{"compound": "monoclinic Mn₂CrO₄", "space_group": "C2/c, monoclinic", "system": "T = 300 K", "method": "r²SCAN+U", "phononic part of the thermal conductivity [W/mK]": 18, "isotopically pure lattice thermal conductivity [W/mK]": 18, "lattice thermal conductivity of a polycrystal with 100 nm grains [W/mK]": 9.3, "phonon thermal diffusivity [mm²/s]": 6.2, "volumetric specific heat at constant volume [MJ/(m³ K)]": 2.86, "heat-capacity-weighted anharmonic phonon linewidth as a percentage of frequency": 1.1}